| formula | space group | method | result |
|---|---|---|---|
| cubic MgRuRhSb | F-43m, no. 216 | r2SCAN meta-GGA | nearest neighbours (Mg–Rh) 2.71 Å; nearest neighbours (Mg–Ru) 2.71 Å; nearest neighbours (Ru–Sb) 2.71 Å |
| KYSiS4 | P21 | r²SCAN with spin–orbit coupling | valence spin splitting 2 meV; conduction spin splitting 1 meV |
| tetragonal Mg2NbIr5B2 | P4/mbm, no. 127 | r2SCAN meta-GGA | mean interband ε2 from 800 to 2500 nm 25 |
| orthorhombic Cu2HgGeSe2S2 | Fmm2, no. 42 | r2SCAN meta-GGA | bulk modulus 69 GPa |